First-principles data

boron nitride, N primary knock-on atom (PKA), hexagonal BN structure, bonded to 3 B, 192-atom cell at 0 K, at r2SCAN+rVV10's lattice, kicked along [1 -0.27 -0.73 -0.74], 64° from pointing at a bonded neighbour, on a line that passes 0.7 Å from the B atom 4.0 Å ahead, one trajectory after a recoil of 29.7 eV; PBEsol on r2SCAN geometries (remark: not checked against measurements); energy stored in the relaxed damage: 8.77 eV